With DFT-r2SCAN, we obtain for a Bi1 Ca1 Cl1 O2(010) slab (P2<sub>1</sub>/m, #11) (6.1 Å thick film) an E<sub>vac</sub> − E<sub>VBM</sub> of 5.6 eV.
Calculations on the (110) surface of Sc2InAlN4 (P4/mmm) (6.7 Å film) with HSE12 yield an E<sub>vac</sub> − E<sub>VBM</sub> of 4.6 eV.
Calculations on a Ca1 Mg1 Sb1(100) slab (I4/mmm, #139) (8.8 Å thick film) with DFT-HSE06 yield an E<sub>vac</sub> − E<sub>VBM</sub> of 3.7 eV.
With DFT-HSE06, we obtain for the (001) surface of Mg2GeO4 (Fddd) (8.1 Å film) an E<sub>vac</sub> − E<sub>VBM</sub> of 7.7 eV.
Calculations on the (11-20) surface of KTe (P63/mmc) (11.1 Å film) with DFT-r2SCAN yield an E<sub>vac</sub> − E<sub>VBM</sub> of 3.7 eV.
Calculations on a sheet of I1 La1 Tl1 with r2SCAN+D3(BJ)-ATM yield an E<sub>vac</sub> − E<sub>VBM</sub> of 4.1 eV.
Calculations on a K1 Sc1 Se2(11-20) slab (P-3m1, #164) (13.7 Å thick film) with DFT-HSE06 yield an E<sub>vac</sub> − E<sub>VBM</sub> of 4.9 eV.
With HISS, we obtain for the (11-20) surface of NaLiO2 (P63/mmc) (6.6 Å film) an E<sub>vac</sub> − E<sub>VBM</sub> of 5.3 eV.
With DFT-PBEsol, we obtain for a (001) film of Sn1 Sr2 (approx. thickness 10 Å, Eu instead of the outermost Sr) an E<sub>vac</sub> − E<sub>VBM</sub> of 2.7 eV.
With DFT-r2SCAN, we obtain for a Fe1 Rh1 S4(010) slab (P2<sub>1</sub>/c, #14) (11.0 Å thick film) an E<sub>vac</sub> − E<sub>VBM</sub> of 5.0 eV.
With HISS+SOC, we obtain for an As1 Ca2 I1(11-20) slab (R-3m, #166) (6.5 Å thick film) an E<sub>vac</sub> − E<sub>VBM</sub> of 4.1 eV.
With HISS+SOC, we obtain for a Hg1 Mg2 S4 Zn1(100) slab (I-42m, #121) (8.5 Å thick film) an E<sub>vac</sub> − E<sub>VBM</sub> of 6.7 eV.
Calculations on the (11-20) surface of Cs2NaMnH6 (P-3m1) (9.3 Å film) with DFT-r2SCAN yield an E<sub>vac</sub> − E<sub>VBM</sub> of 1.8 eV.
Calculations on the (100) surface of BiMnO3 (Pnma) (5.6 Å film) with DFT-HSE06 yield an E<sub>vac</sub> − E<sub>VBM</sub> of 5.9 eV.
With TASK, we obtain for a Mg2 Pb2 S5 Sn1(11-20) slab (R-3m, #166) (7.9 Å thick film) an E<sub>vac</sub> − E<sub>VBM</sub> of 5.0 eV.
Calculations on a F1 N1 Th1(10-10) slab (R-3m, #166) (3.4 Å thick film) with r2SCAN+SOC yield an E<sub>vac</sub> − E<sub>VBM</sub> of 4.8 eV.
With HSE12, we obtain for a Cd1 Hg1 Te4 Zn2(010) slab (Cm, #8) (6.6 Å thick film) an E<sub>vac</sub> − E<sub>VBM</sub> of 6.0 eV.
Calculations on a Ba2 S3 Sr1(010) slab (Immm, #71) (9.3 Å thick film) with HSEsol+SOC yield an E<sub>vac</sub> − E<sub>VBM</sub> of 4.9 eV.
Calculations on a P1 Rb1 Zn1(11-20) slab (P-6m2, #187) (12.2 Å thick film) with r2SCAN+D3(BJ) yield an E<sub>vac</sub> − E<sub>VBM</sub> of 3.6 eV.
With DFT-r2SCAN, we obtain for a La1 O3 Sc1(001) slab (P2<sub>1</sub>/m, #11) (12.8 Å thick film) an E<sub>vac</sub> − E<sub>VBM</sub> of 5.5 eV.
Calculations on the (110) surface of PbCO2Cl (C2/m) (4.1 Å film) with HSE12s yield an E<sub>vac</sub> − E<sub>VBM</sub> of 7.9 eV.
Calculations on a Ge1 Mg2 O6 Si1(010) slab (P2<sub>1</sub>/c, #14) (5.0 Å thick film) with r2SCAN+rVV10 yield an E<sub>vac</sub> − E<sub>VBM</sub> of 6.4 eV.
With DFT (LDA), we obtain for an α-RuP<sub>4</sub>(010) slab (P2<sub>1</sub>/c, #14) (11.6 Å thick film) an E<sub>vac</sub> − E<sub>VBM</sub> of 5.4 eV.
With DFT-PBEsol, we obtain for a Cu1 Sb1 Te1(100) slab (Pnma, #62) (12.8 Å thick film) an E<sub>vac</sub> − E<sub>VBM</sub> of 4.2 eV.